Computed values

According to HSE, interstitial H near the interface of SiO2 on the polar faces of 4H-SiC (1.6 Å into the amorphous SiO2 from interface 1, the Si face, (0001), of 4H-SiC against SiO2, bonded to 1 O at charge +1, bonded to 1 Si at charge -1) (remark: one site in one model; the H stays a proton, with its electrons on the stack's own atoms; its depth differs with its charge; this method missed its lab check) has an effective U for charge state 0 of -1.46 eV.
At the r²SCAN level, the N_O defect in a-In-Ga-Zn-O with a cation ratio of In:Ga:Zn = 10:1:1 (on a threefold-coordinated O site with In neighbors at 2.09, 2.15 and 2.18 Å in the pristine host) (remark: a learned potential made the glass; not checked against measurements, and a related check on crystals missed; a single hole may be bound too weakly; one site in one model) shows a defect correlation energy U_eff of 0.52 eV.
At the r²SCAN level, a Si dangling bond (backed by three O) near the interface of SiO2 on Si(001) (3.1 Å into the amorphous SiO2 from interface 1) (remark: one site in one model; the same calculation in HSE06 missed its lab check) shows an effective U for charge state 0 of 1.44 eV.
According to HSE, interstitial O in amorphous InGaZnO4 (cooled at 270 K/ps) (at a site where it rests at charge 0 as a peroxide ion, with O bonded to Zn at 1.91 Å, Zn at 1.98 Å, and O bonded to Ga at 1.91 Å, Zn at 2.16 Å) (remark: a learned potential made the glass; not checked against measurements, and a related check on crystals missed; a single hole may be bound too weakly; one site in one model) has a defect correlation energy U_eff of -0.84 eV.
According to DD-PBE0, N on O's site in amorphous In-Ga-Zn oxide (In:Ga:Zn = 2:2:1) (at an O site originally bonded to Zn at 1.91 Å, In at 2.14 Å, In at 2.18 Å, In at 2.25 Å) (remark: a learned potential made the glass; not checked against measurements, and a related check on crystals missed; a single hole may be bound too weakly; one site in one model) has a defect correlation energy U_eff of 0.36 eV.
At the r²SCAN level, nitrogen substituting for oxygen in amorphous indium zinc oxide with In:Zn = 1:5 (in place of an O atom that was bonded to four Zn atoms at 1.95, 1.96, 1.96 and 2.01 Å) (remark: a learned potential made the glass; not checked against measurements, and a related check on crystals missed; a single hole may be bound too weakly; one site in one model) shows a defect correlation energy U_eff of 0.29 eV.
At the HISS level, an O vacancy near the interface of Al2O3 on GaN(0001) (1.1 Å into the amorphous Al2O3 from interface 2, the N face, (000-1), of GaN against Al2O3, at a site bonded to 3 Al) (remark: one site in one model; the defect moves or rebonds away from this site; the same calculation in HSE06 missed its lab check) shows an effective U for charge state 0 of 2.51 eV.
At the HSE level, N on O's site in amorphous In-Ga-Zn oxide (In:Ga:Zn = 2:1:1) (at an O site originally bonded to Ga at 1.86 Å, Ga at 1.90 Å, In at 2.05 Å) (remark: a learned potential made the glass; not checked against measurements, and a related check on crystals missed; a single hole may be bound too weakly; one site in one model) shows a defect correlation energy U_eff of 0.90 eV.
At the r²SCAN level, interstitial O near the a-Al2O3/a-InGa3Zn2O8 interface (1.2 Å into the amorphous Al2O3 from interface 2, bonded to 1 Ga + 1 O + 1 Zn at charge +2, bonded to 2 Al + 1 Zn at charge -2) (remark: one site in one model; includes a wider rearrangement of the stack; not converged with the cell's size; the same calculation in HSE06 missed its lab check) shows an effective U for charge state -1 of -0.35 eV.
At the HSE level, nitrogen substituting for oxygen in amorphous indium zinc oxide with In:Zn = 2:1 (oxygen position formerly bound to one zinc (1.98 Å) and three indium atoms (2.12, 2.12, 2.59 Å)) (remark: a learned potential made the glass; not checked against measurements, and a related check on crystals missed; a single hole may be bound too weakly; one site in one model) shows a defect correlation energy U_eff of -0.09 eV.
According to HSE, interstitial O in amorphous Ga2O3 (at a site where it rests at charge 0 as a peroxide ion, with O bonded to Ga at 1.97 Å, Ga at 2.01 Å, and O bonded to Ga at 1.88 Å, Ga at 2.12 Å) (remark: a learned potential made the glass; not checked against measurements, and a related check on crystals missed; a single hole may be bound too weakly; one site in one model) has a defect correlation energy U_eff of -1.05 eV.
According to TASK, V_O defect in the interface region of a-Al2O3 on a-SiO2 (d = 4.4 Å from interface 1 into a-Al2O3, local coordination 3 × Al) (remark: one site in one model; includes a wider rearrangement of the stack; not converged with the cell's size; a lower structure may be missing; the same calculation in HSE06 missed its lab check) has an effective U for charge state +1 of -0.55 eV.
At the HSE06 (relaxed in HSE06) level, N on O's site in amorphous In-Ga oxide (In:Ga = 2:1) (at an O site originally bonded to Ga at 1.85 Å, In at 2.07 Å, In at 2.11 Å) (remark: a learned potential made the glass; not checked against measurements, and a related check on crystals missed; one site in one model; may include the glass's own relaxation) shows a defect correlation energy U_eff of 0.64 eV.
At the HISS level, nitrogen substituting for oxygen in amorphous indium zinc oxide with In:Zn = 1:3 (O site, d(O–Zn) = 1.95, 1.98, 2.01 Å and d(O–In) = 2.22 Å in the defect-free cell) (remark: a learned potential made the glass; not checked against measurements, and a related check on crystals missed; a single hole may be bound too weakly; one site in one model) shows a defect correlation energy U_eff of -0.13 eV.
At the HSE06 (relaxed in HSE06) level, a peroxide O-O bond arising from self-trapping of holes (net charge +2) in amorphous In-Ga-Zn-O with [In]:[Ga]:[Zn] = 3:2:1 (on atoms within a few Å of an O site at the top of the valence band, originally bonded to Ga at 2.01 Å, In at 2.12 Å, In at 2.12 Å, Zn at 2.15 Å) (remark: a learned potential made the glass; not checked against measurements, and a related check on crystals missed; one site in one model) shows a defect correlation energy U_eff of -0.82 eV.
At the r²SCAN level, V_O defect in the interface region of a-HfO2 on a-Al2O3 (d = 1.9 Å from interface 2 into a-Al2O3, first shell 3 Al / 1 Hf) (remark: one site in one model; a nearby site is lower; a lower state of another sort isn't counted; not converged with the cell's size; a lower structure may be missing; the same calculation in HSE06 missed its lab check) shows an effective U for charge state +1 of -1.29 eV.
At the r²SCAN level, V_O near the m-HfO2(001)/a-SiO2 interface (0.5 Å into the monoclinic HfO2 from interface 2, at a site bonded to 2 Hf + 1 Si) (remark: one site in one model; includes a wider rearrangement of the stack; the same calculation in HSE06 missed its lab check) shows an effective U for charge state +1 of 0.09 eV and an effective U for charge state 0 of 1.79 eV.
According to r²SCAN, O_i defect in amorphous Ga-Zn oxide, cation ratio Ga:Zn = 5:1 (site optimized at q = 0 to a peroxide unit, with Ga neighbors 2.06 and 2.07 Å from one O and 1.93 and 2.06 Å from the other) (remark: a learned potential made the glass; not checked against measurements, and a related check on crystals missed; a single hole may be bound too weakly; one site in one model) has a defect correlation energy U_eff of -0.71 eV.
At the TASK level, nitrogen vacancy near the interface of silicon (001) with Si2N2O (0.4 Å into the Si from interface 2, at a site bonded to 3 Si) (remark: one site in one model; the carrier is trapped on other atoms nearby; the same calculation in HSE06 missed its lab check) shows an effective U for charge state +1 of 2.04 eV.
According to HSE06 (relaxed in HSE06), nitrogen substituting for oxygen in amorphous gallium zinc oxide with Ga:Zn = 2:1 (original local environment of the O site: 2 Ga at 1.94 and 2.13 Å, 2 Zn at 1.97 and 1.98 Å) (remark: a learned potential made the glass; not checked against measurements, and a related check on crystals missed; one site in one model) has a defect correlation energy U_eff of -0.33 eV.
At the r²SCAN level, interstitial O2 in an amorphous In–Ga–Zn oxide with atomic ratio In:Ga:Zn = 2:1:3 (site bordering a void, molecular O2 with S = 1 for q = 0, O–In bond length 2.63 Å, other O without metal bonds) (remark: a learned potential made the glass; not checked against measurements, and a related check on crystals missed; one site in one model) shows a defect correlation energy U_eff of 0.09 eV.
According to HSE06+D3(BJ), an S vacancy near the interface between amorphous HfO2 and monolayer MoS2, HfO2 on top (monolayer MoS2 side of interface 2, 1.5 Å in, site with 3 Mo neighbours) (remark: one site in one model; a broken-symmetry spin state; this method missed its lab check) has an effective U for charge state 0 of 1.26 eV and an effective U for charge state -1 of 0.54 eV.
According to HISS, nitrogen substituting for oxygen in amorphous indium gallium oxide with In:Ga = 1:2 (O site, d(O–Ga) = 1.90, 1.90, 1.97 Å and d(O–In) = 2.54 Å in the defect-free cell) (remark: a learned potential made the glass; not checked against measurements, and a related check on crystals missed; a single hole may be bound too weakly; one site in one model) has a defect correlation energy U_eff of -0.77 eV.
According to HISS, interstitial O in amorphous In-Ga-Zn oxide (In:Ga:Zn = 3:1:1) (at a site where it rests at charge 0 as a peroxide ion, with O bonded to In at 2.19 Å, In at 2.24 Å, and O bonded to Zn at 2.05 Å, In at 2.21 Å, In at 2.22 Å) (remark: a learned potential made the glass; not checked against measurements, and a related check on crystals missed; a single hole may be bound too weakly; one site in one model) has a defect correlation energy U_eff of -0.73 eV.
At the TASK level, Ga on As's site near the interface of pseudomorphic Al0.25Ga0.75As on GaAs(001) (at a depth of 4.9 Å in the Al0.25Ga0.75As from interface 1, with 1 Al + 3 Ga as nearest neighbors) (remark: one site in one model; not converged with the cell's size; the same calculation in HSE06 missed its lab check) shows an effective U for charge state +1 of 0.28 eV.
At the HSE level, nitrogen substituting for oxygen in amorphous indium zinc oxide with In:Zn = 1:1 (site: O, original neighbors: Zn 1.93 Å, Zn 1.95 Å, In 2.05 Å, Zn 2.18 Å) (remark: a learned potential made the glass; not checked against measurements, and a related check on crystals missed; a single hole may be bound too weakly; one site in one model) shows a defect correlation energy U_eff of -0.15 eV.
At the HISS level, an undercoordinated Si atom with a dangling bond and bonds to one Ge and two Si near the interface of nitrogen-incorporated SiO2 on Si0.75Ge0.25(110) constrained in plane to the Si lattice (at a depth of 0.7 Å in the Si0.75Ge0.25 from interface 1) (remark: one site in one model; the same calculation in HSE06 failed its lab check on Si and SiC) shows an effective U for charge state 0 of 1.06 eV.
At the r²SCAN level, O2 as a molecular interstitial in an amorphous In2O3 matrix (void-adjacent site average) (remark: a learned potential made the glass; not checked against measurements, and a related check on crystals missed) shows a defect correlation energy U_eff of 0.17 eV.
At the DD-PBE0 level, the N_O defect in a-In-Ga-Zn-O with a cation ratio of In:Ga:Zn = 3:1:2 (O site with Zn–O bonds of 1.93 and 2.22 Å and In–O bonds of 2.17 and 2.26 Å before substitution) (remark: a learned potential made the glass; not checked against measurements, and a related check on crystals missed; a single hole may be bound too weakly; one site in one model) shows a defect correlation energy U_eff of 0.12 eV.
According to HISS, a peroxide O-O bond arising from self-trapping of holes (net charge +2) in amorphous In-Ga-Zn-O with [In]:[Ga]:[Zn] = 2:1:2 (on atoms within a few Å of an O site at the top of the valence band, originally bonded to In at 2.06 Å, In at 2.08 Å, Zn at 2.09 Å, Zn at 2.20 Å) (remark: a learned potential made the glass; not checked against measurements, and a related check on crystals missed; a single hole may be bound too weakly; one site in one model; a lower form of another sort isn't counted) has a defect correlation energy U_eff of -0.68 eV.
At the HISS level, a Ge dangling-bond centre with two Ge and one Si neighbours near the interface of SiO2 and relaxed Si0.25Ge0.75(001) (at a depth of 0.5 Å in the Si0.25Ge0.75 from interface 2) (remark: one site in one model; the same calculation in HSE06 failed its lab check on Si and SiC) shows an effective U for charge state 0 of 0.95 eV.
At the TASK level, an O vacancy near the interface of HfO2/SiO2 on Si(001) (2.2 Å into the amorphous SiO2 from interface 1, the upper (001) face of Si against SiO2, at a site bonded to 2 Si) (remark: one site in one model; not converged with the cell's size; the same calculation in HSE06 missed its lab check) shows an effective U for charge state +1 of 0.66 eV.